First-principles data

1. orthorhombic Dy3Cd5 (Cmmm): r²SCAN shear modulus of elasticity 28 GPa, tensile modulus 73 GPa
2. Zr4GeN2 (Cmcm): r²SCAN shear modulus of elasticity 96 GPa, tensile modulus 245 GPa